With DFT-PBEsol, we obtain for KScZr2O6 (potassium scandium zirconium oxide) (space group Amm2) (at a pressure of 4 GPa) a longest K bond length in the first coordination shell of 3.619 angstrom and a volume change of -2.827 %.
With DFT-r2SCAN, we obtain for KAlRu2O6 (space group Imm2) a longest K bond length in the first coordination shell of 2.556 angstrom.
With DFT-PBEsol, we obtain for KFeCl3 (potassium iron chloride) (space group Pnma) (biaxially strained by -1.5% in the (010) plane) a longest K bond length in the first coordination shell of 3.298 angstrom and a (010) out-of-plane strain of 3.211 %.
Calculations on KBiSn2O6 (potassium bismuth tin oxide) (space group Amm2) with DFT-PBE yield a longest K bond length in the first coordination shell of 3.601 angstrom.